Calculations on beta-BiFeO₃ with r2SCAN+U yield a formation energy of -1.51 eV atom⁻¹. Calculations on TiNbSbO₆ (P1) with r²SCAN yield a formation energy of -2.60 eV atom⁻¹.